Calculated properties

HSE06 run on Al2CS in R3m, P substituting for C, 1 in 16 (remark: doubtful) finished: net spin moment of the cell = 1 μB